Simulation summary

ReAgTlCl6 (space group P-31c) / r²SCAN+rVV10 / total magnetic moment per atom 0.00 Bohr magnetons per atom
AlNbY (space group P4/nmm) / r²SCAN / maximum ρλ over the transport axes 47.9 ×10⁻¹⁶ Ω m²